Simulation summary

r2SCAN+rVV10 predicts that a surface W atom (bonded to 10 W, and to 2 C of the adsorbate; 0.1 Å above the adsorbate-free surface's top heavy atom; one of 2 alike) beside the adsorbed product of the step RuCp2 → Ru(C5H5)* + C5H5* on uncovered (110) face of tungsten (coverage 0.88 per nm²) (remark: the product may have lower forms) has a shortest bond length W-W of 2.72 Å, a longest bond length W-W of 3.21 Å, a shortest bond length W-C (to the adsorbate) of 2.14 Å and a longest bond length W-C (to the adsorbate) of 2.51 Å.